Calculated properties

| Crystal | Symmetry | System | Functional | Remark | Result |
|---|---|---|---|---|---|
| BaTi(PO4)2 | C2/m | - | r2SCAN+rVV10 | - | net moment 0.00 μB per atom |
| L12 TaCo3 | - | - | the RPA on formation and cohesion (on r2SCAN's orbitals) | from ferromagnetic hcp Co | formation energy by the RPA -0.113 eV per atom |
| BiGeTe3 | P-31m | - | HSE06 hybrid DFT | - | calculated least direct gap 0.76 eV |
| Fe2Al9 | P21/c | (011) surface | r2SCAN meta-GGA | - | surface energy 1.43 J/m² |